Calculated properties

Crystal & Case & Theory & ¹³C isotropic hyperfine parameter a_iso [MHz] & Dipolar ¹³C hyperfine coupling constant T (A∥ = a_iso + 2T) [MHz] & Voronoi atomic spin population ρ [electrons] \\
\hline
4H-SiC & sulfur on the carbon site complexed with a vacant silicon site, 4H polytype, charge -1, spin 1/2, on the hexagonal site of C and the quasi-cubic site of Si, about C1 symmetry, nucleus: C with 3 Si at 1.79 Å, 3.41 Å from the atom with the most spin & DD-PBE0 on HSE06 geometries & 8.85 & 4.44 & 0.045 \\